Computed values

With rev-vdW-DF2, we obtain for Ni2Se3 in R-3m, no. 166 (at 4.5 GPa) an average volume per atom of 16.4 A^3/atom.